At the r²SCAN level, Pt₅ZnP (space group P4/mmm, No. 123) (pressure: 5 GPa) shows an average volume per atom of 15 Å³ per atom.